Computed values

According to r2SCAN-D4//ωB97X-D3(BJ), the gas-phase reaction Ru(acac)2(CO) + C6H5OH → RuH(OC6H5)(acac)2(CO) (second reactant: a molecular model of a phenolic hydroxyl; surface modeled: an oxidised carbon mask, or a resist; acac: acetylacetonate) (remark: not checked against measurements; the saddle lies below the product) has an enthalpy of the singlet transition state relative to the separated reactants at 298 K of 79.4 kJ mol⁻¹. According to r2SCAN+rVV10, an F atom (bonded to Hf of the surface) of reacted SF4 (split into F3S (on O) and F (on Hf)) on hydroxylated monoclinic HfO2 (-111) facet with 2.3 terminal OH and 2.3 μ-OH groups per nm² (adsorption density 0.76 nm⁻²) (remark: other products may be lower) has a F(adsorbate)-Hf(surface) bond distance of 1.97 Å and a z − z(top heavy atom of the adsorbate-free surface) of 0.4 Å. According to r2SCAN with HSE06 band edges, a Nb substitutional on Be in wurtzite BeO (P63mc, no. 186) (remark: an unsure finite-size correction) has a zero-phonon line for electron capture in charge state +2 of 5.74 eV, a Franck–Condon shift for electron capture at charge +2 of 1.21 eV, a ⟨ħω⟩ (e⁻ capture, initial q = +2) of 109 meV, a lower-bound Huang-Rhys factor for capture of an electron by the defect with charge +2 of 11.1, a classical ΔEb for nonradiative electron capture at charge +2 of 4.24 eV and an emission FWHM at 300 K for electron capture in charge state +2 of 0.87 eV. According to r²SCAN, an O atom (bonded to 2 In and 2 Zn; 2.92 Å from the defect) at an O vacancy holding two H (charge 0; as two H on metals; the missing O was bonded to 1 Ga and 2 Zn; nearest metals Ga at 1.9 Å, Zn at 1.9 Å, Zn at 2.1 Å, Zn at 3.1 Å and Ga at 3.3 Å) in amorphous In-Ga-Zn oxide (In:Ga:Zn = 1:1:2) (remark: not checked against measurements; a learned potential made the glass; with the core hole its sign may differ) has an initial-state contribution to the O 1s binding energy shift from the average over O atoms in the defect-free film of -0.17 eV and an initial-state O 1s core-level shift (CLS) from the same atom's binding energy in the pristine structure of -0.02 eV. At the r²SCAN level, a Re substitutional on Mo neighboring a P substitutional on S in 2H-MoS2 (2H polytype, at the measured lattice, charge 0, atom: Re with 5 S at 2.37 to 2.39 Å and 1 P at 2.42 Å, part of the defect) shows a Re Bader charge q (ground state) of 0.80 e. At the HSE06 level, Be on Ga's site next to a vacancy of As in zinc-blende GaAs (F-43m) (charge -1, spin 1/2, about Cs symmetry, nucleus: Be with 3 As at 2.20 to 2.21 Å, part of the defect, 4.31 Å from the atom with the most spin) (remark: this charge is never the stable one) shows an A_iso(⁹Be) of -0.03 MHz, a ⁹Be dipolar HFC constant A_dip (A∥ = A_iso + 2A_dip) of -0.09 MHz, a ⁹Be nuclear quadrupolar coupling constant CQ of 1.72 MHz, a ηQ of 0.03 and a site spin magnetisation (Voronoi-cell integration) of 0.003 electrons. According to PBEsol ΔSCF on r2SCAN geometries, a Ti atom (bonded to 3 N at 2.07 to 2.13 Å, 1 O at 2.16 Å and 1 Hf at 3.43 Å; 2.0 Å from the defect's centre; in the electrode's outer plane that the polarization points away from) at an O vacancy (1.4 Å outside the electrode's outer plane that the polarization points away from) in a stack of orthorhombic Hf0.5Zr0.5O2 between TiN(111) electrodes (remark: atoms' shifts narrowly missed their lab check; one small model of the interface; the stack's own moments are left out) has a Ti 2p3/2 CEBE (zero at EF, scale calibrated to one measured line) of 455.15 eV, a Ti 2p binding energy shift with respect to the average peak position within the electrode without the defect of -0.41 eV, an initial-state component of the Ti 2p binding-energy shift, referenced to the average peak position inside the electrode in the defect-free structure of -0.34 eV and a Ti 2p BE shift due to core-hole screening, relative to the mean line inside the electrode with the defect absent of -0.07 eV. At the HSE06 level, a C substitutional on O neighboring a C substitutional on O in HfZrO4 (Pc, no. 7) (polar orthorhombic phase, Hf and Zr in alternate (001) planes, charge -1, spin 1/2, on the O site with 2 Hf and 2 Zr at a mean 2.19 Å and the O site with 2 Hf and 2 Zr at a mean 2.19 Å, about C1 symmetry, nucleus: C with 1 C at 1.46 Å, 2 Zr at 2.16 to 2.17 Å and 2 Hf at 2.33 to 2.48 Å, part of the defect, 1.46 Å from the atom with the most spin) (remark: this charge is never the stable one) shows an isotropic HFCC for ¹³C of -2.14 MHz, a dipolar ¹³C hyperfine coupling constant T (A∥ = a_iso + 2T) of 17.3 MHz, a site spin magnetisation (Voronoi-cell integration) of 0.206 electrons, an atomic s spin population ρs (PAW sphere) of 0.003 electrons and a p-orbital spin population in the atom's PAW sphere of 0.086 electrons. At the HSE06 level, a regular Si atom (as a self-trapping site) near the interface of amorphous SiO2 on amorphous InGaZnO4 (0.1 Å into the amorphous InGaZnO4 from interface 2, at a site bonded to 4 O) (remark: one site in one model; shallow levels aren't counted) shows a charge state stable throughout the band gap of amorphous InGaZnO4 of 0.00 e. According to PBE0-D3(BJ)/SMD//B3LYP-D4, the CH3C(O)OOH + SiH3(NH2) reaction yielding CH3COOH + SiH2(OH)(NH2) in water (1 M in pure H2O, no dissociation, no explicit solvent waters) (remark: checked against only a few measurements) has a free-energy change ΔG from reactants to products at 25 °C of -433.8 kJ mol⁻¹. According to rev-vdW-DF2//r2SCAN+rVV10, the reaction O-SiH2(OH)* + H2O → O-SiH(OH)2* + H2 (co-reactant's ligand exchange; following O-H* + SiH2(NEt2)2 → O-SiH2(NEt2)* + HNEt2 and then O-SiH2(NEt2)* + H2O → O-SiH2(OH)* + HNEt2; the grafted Si is bonded to one O of the surface) on α-cristobalite SiO2(101) surface with 4.9 single silanol groups/nm² (computational cell spanning 1.63 nm^2) (remark: not checked against measurements) has an E_ads before reaction (negative = bound) of -0.72 eV, a reaction energy from separated reactants to separated products of -1.18 eV, a ΔE_rxn from separated reactants to products still adsorbed on the surface of -1.23 eV and a volatile by-product desorption energy of 0.05 eV. At the optB88-vdW//rev-vdW-DF2 level, the reaction Ir(CH2CHCH2)(CO)3(g) → Ir(s) + 3/2 C2H2(g) + 3 CO(g) + H2(g) (remark: this method missed its lab check, putting depositions too far uphill) shows a reaction energy (electronic) of 5.16 eV, a free energy of reaction, ΔGr, at 200 °C and a partial pressure of 1 bar for each gas of 1.66 eV, a free energy of reaction, ΔGr, at 300 °C and a partial pressure of 1 bar for each gas of 1.04 eV and a free energy of reaction, ΔGr, at 400 °C and a partial pressure of 1 bar for each gas of 0.41 eV.